compound & symmetry & system & functional & remark & result \\
\hline
unsupported (01-12) slab of corundum-type α-Al2O3 (space group R-3c) containing 8 cation layers & - & top and bottom surfaces each with 1 H2O added per 24 Å², Miller indices of the 4.8 × 4.8 × 13.0 Å cell & r2SCAN+rVV10 & not checked against measurements & ⟨q_Bader⟩ of cations in cation layer 1 (surface layer = 1, average of both faces) 2.51 e; ⟨q_Bader⟩ of cations in cation layer 2 (surface layer = 1, average of both faces) 2.52 e; ⟨q_Bader⟩ of cations in cation layer 3 (surface layer = 1, average of both faces) 2.52 e; ⟨q_Bader⟩ of cations in cation layer 4 (surface layer = 1, average of both faces) 2.52 e \\
bilayer of a-ZrO2 on top of a-Al2O3 & - & O atom (bonded to 3 Al at 1.76 to 1.83 Å; 2.4 Å from the defect's centre; 3.8 Å into the amorphous Al2O3 from the interface) at an O vacancy (charge +2; 3.1 Å into the amorphous Al2O3 from the interface) in a stack & r2SCAN ΔSCF on HSE06 geometries & atoms' shifts narrowly missed their lab check; one small model of the interface; includes a wider rearrangement of the stack; atoms move off their sites; the defect has rebonded away from its first site; includes this model's interface dipole & ΔEB(O 1s) referenced to the average line position inside the a-ZrO2 layer without the defect 1.96 eV \\
the reaction C2H4* → CH2CH* + H* on Si-terminated ZrSi2(021) (axes c < a < b) & - & - & rev-vdW-DF2 & not checked against measurements & ΔE of reaction with adsorbates at infinite separation -0.32 eV \\
reaction [MoO2(O2)(OH)]⁻(aq) ⇌ [MoO3(O2)]²⁻(aq) + H⁺(aq) & - & ligand, in any protonation state: peroxide & r2SCAN-D4/SMD//B3LYP-D4 with no outer waters and a literature proton hydration energy & the same calculation in ωB97M-V/SMD missed its lab check; the method's mean absolute error on like measurements is 4.0 log units & pK_a at 25 °C 11.8 \\
gas-phase dissociation SnEt2Cl → SnEt2 + Cl & - & - & PBE0-D3(BJ)//ωB97X-D3(BJ) & not checked against measurements & bond dissociation energy at 0 K 3.16 eV \\
a-In–Ga–Zn–O with cation ratio In:Ga:Zn = 2:1:3 & - & metal with the most spin at interstitial H (charge 0; with a neutral H atom or a hole on O) & DFT (r2SCAN) & a learned potential made the glass; the isotropic part lacks core polarization; such forms are almost never the stable ones; most sites ionize in HSE06 & isotropic ⁶⁷Zn hyperfine coupling (mean over 4 sites where that is Zn) -19.0 MHz; isotropic ⁶⁷Zn hyperfine coupling (lowest of 4 sites where that is Zn) -58.0 MHz; isotropic ⁶⁷Zn hyperfine coupling (highest of 4 sites where that is Zn) 30.0 MHz; scatter (1σ) of the isotropic ⁶⁷Zn hyperfine coupling (over 4 sites where that is Zn) 36 MHz \\
tetragonal (P42/nmc) ZrO2 with Y on 6.25% of the cation sites, Ce on 3.12% of the cation sites and compensating vacancies on 1.56% of the O sites & - & stress-free, one quasi-random Zr29Y2CeO63 cell & DFT-PBEsol & not checked against measurements & direction-averaged optical permittivity 5.58 \\
Cr adatom defect in free-standing monolayer h-BN & - & - & dielectric-dependent range-separated hybrid r2SCAN & a further charge may be stable & favored charge state with the Fermi energy at the gap centre 0.00 e; maximum stable charge state 1 e; q_min (stable charge states) -1 e \\
a-Si3N4 slab terminated by NH2 (4.3 nm⁻²) and NH (4.3 nm⁻²) & - & (dimethylamino)dimethyl(octyl)silane adsorbed, 2.33 nm² slab cell, gas phase at 10 Pa & transition-state theory on ωB97M-V//r2SCAN+rVV10 & not checked against measurements; one patch of a glass that a learned potential made; the slab has a lower form & log10 of the equilibrium fractional coverage by the intact molecule at 250 °C, ignoring reactions -5.2 \\
the gas-phase dissociative electron attachment e⁻ + 2-C4F8 → CF3CFCFCF2 + F⁻ & - & parent molecule: (E)-octafluoro-2-butene & r2SCAN-D4//ωB97X-D3(BJ) & not checked against measurements & thermochemical threshold at 0 K 1.34 eV \\
the fcc Cu(111) / C40 VSi2(0001) junction & - & listed from the bottom up, matched at 3:1 surface cells, strained by up to 1.7%, close-packed rows parallel & RPBE & the same calculation in r2SCAN missed its lab check; an idealized interface & W_adh, VSi2 on Cu 2.16 J m⁻² \\
α-Ga2O3 & R-3c, #167 & gallium-site titanium, q = +1, without phonon-carrier scattering, orientational average & r2SCAN + T-matrix and Boltzmann transport & this method missed its lab check on dopants that give free carriers; the defect's scattering is probably a little low & phonon thermal conductivity at 300 K and a defect density of 1 × 10¹⁷ cm⁻³ 16.3 W/mK; lattice thermal conductivity κL (300 K, 1e18 defects/cm³) 16.3 W/mK; lattice thermal conductivity (LTC) with 1 × 10^19 defects/cm^3 at T = 300 K 16.3 W/mK; lattice thermal conductivity at 300 K for a defect concentration of 1 × 10²⁰ cm⁻³ 15.8 W/mK; lattice thermal conductivity (LTC) with 1 × 10^21 defects/cm^3 at T = 300 K 12.9 W/mK \\
dried amorphous SiO2, with strained, exposed Si and 1.4 free OH per nm² & - & Al atom (in CH3AlCl; bonded to C and Cl, and to O of the surface) of reacted AlMe2Cl (split into CH3AlCl (on O) and CH3 (on Si)), coverage 0.69 per nm² & r2SCAN ΔSCF on r2SCAN+rVV10 geometries & its lab check passed, but had no case like this; one small patch, and a learned potential made the glass; the surface is metastable, as it has a lower form; its calibration, in a metal, may not carry over; other products may be lower & Al 2p3/2 XPS binding energy referred to the vacuum level of the surface before adsorption and calibrated to a single measured peak 80.89 eV \\
a regular As-As bond near the interface of Al2O3 on As-terminated In0.5Ga0.5As(001) & - & 1.2 Å into the In0.5Ga0.5As from interface 1, the upper As-terminated (001) face of In0.5Ga0.5As against Al2O3, at a site bonded to 1 As + 1 Ga + 1 In, Fermi level at the VBM of In0.5Ga0.5As & HISS & one site in one model; not checked against measurements & formation energy relative to the as-built neutral site at charge +2 0.12 eV; formation energy relative to the as-built neutral site at charge +1 -0.07 eV; formation energy relative to the as-built neutral site at charge 0 0.00 eV \\
isolated slab with 2 metal-atom layers built from bulk ferroelectric Pca21 Hf0.5Zr0.5O2 in the (111) orientation & - & spontaneous polarization along c, Hf/Zr/Hf/Zr plane sequence, 4 H2O/45 Å² adsorbed on each face, 1 H⁺/45 Å² shifted from the + face to the − face & HSE06 on r2SCAN+rVV10 geometries & not checked against measurements; some molecules are loosely bound and turn easily; sensitive to the arrangement of H; the k-mesh can miss a band edge & ionization energy at the positive polar face 6.99 eV; ionisation energy I of the surface with negative bound charge 5.92 eV \\
N$_2$H$_4$(ads) → NH$_2$NH(ads) + H(ads) on the Ru(0001) surface & - & - & rev-vdW-DF2 & not checked against measurements & ΔE of reaction with adsorbates at infinite separation -0.74 eV \\
amorphous InGaZnO4 (cooled at 3 K/ps) & - & O atom (bonded to 1 In and 2 Zn at 1.87 to 2.09 Å), defect-free, quenched sample 5 & HSE06 on r2SCAN geometries & such values missed their lab check; a learned potential made the glass & ¹⁷O NMR quadrupolar coupling parameter C_Q 5.07 MHz \\
Rh(CH2CHCH)(CO)2* dissociation into Rh(CO)2* and CH2CHCH* on Rh(111) & - & - & r2SCAN+rVV10//rev-vdW-DF2 & this method puts whole depositions too far uphill; the slab's lower magnetic state isn't used & ΔE of reaction with adsorbates at infinite separation 0.01 eV \\
O⁻ formation from gas-phase GeO by electron attachment with loss of atomic Ge & - & - & ωB97M-V//ωB97X-D3(BJ) & not checked against measurements; an atom's spin-orbit lowering may be too small & thermochemical threshold at 0 K 5.16 eV \\
•Ga≡N3 defect near the interface of SiO2 on polar-face Al0.25Ga0.75N & - & 0.6 Å into the Al0.25Ga0.75N from interface 1, the metal face, (0001), of Al0.25Ga0.75N against SiO2, Fermi level at the VBM of Al0.25Ga0.75N, against H2 molecules & HISS & one site in one model; not checked against measurements & defect formation energy with the hydrogen-passivated site as the starting structure, charge +1 -2.38 eV; defect formation energy with the hydrogen-passivated site as the starting structure, charge 0 1.19 eV; defect formation energy with the hydrogen-passivated site as the starting structure, charge -1 5.44 eV \\
transition state of the gas-phase reaction Si(CH3)3(NHSi(CH3)3) + SiH(NH2)3 → SiH(CH3)3 + Si(CH3)3(NHSi(NH2)3) & - & singlet path; second reactant: a molecular model of a hydride on nitride; surface modeled: silicon nitride & ωB97X-D3(BJ) & - & r_Si–N (forming bond) 1.81 Å; MBO of the forming Si–N bond 0.82 \\
*CH2NH decomposition to *CH2 + *NH over the Ni/Si-terminated (010) facet of NiSi (lattice constants b < a < c) & - & - & optB88-vdW//rev-vdW-DF2 & the same calculation in rev-vdW-DF2 missed its lab check & transition-state energy relative to the adsorbed reactant 1.66 eV; transition-state energy relative to the gas-phase reactant -0.77 eV \\
hydroxylated monoclinic ZrO2(-111) facet bearing 4.5 bridging OH groups per square nanometer & - & reaction O-H* + Mo(NtBu)2(NMe2)2 → O-Mo(NtBu)(NHtBu)(NMe2)2* (Mo(NtBu)2(NMe2)2 = bis(tert-butylimido)bis(dimethylamido)molybdenum), simulation cell cross-section 1.33 nm² & r2SCAN+rVV10 & this method missed its lab check on barriers; includes a rearrangement of the surface & reaction barrier from the adsorbed state 0.32 eV \\
Cu2O(100) surface bearing 5.6 bridging OH groups per nm², representing the native oxide of copper & - & reaction Ru(cymene)(chd) → C16H21Ru* + H* (by C-H scission; Ru(cymene)(chd) = (1,3-cyclohexadiene)(p-cymene)ruthenium), simulation cell cross-section 1.43 nm² & HSE06-D3(BJ)//r2SCAN+rVV10 & not checked against measurements & ΔE_rxn (separated reactants → adsorbed products) 0.15 eV \\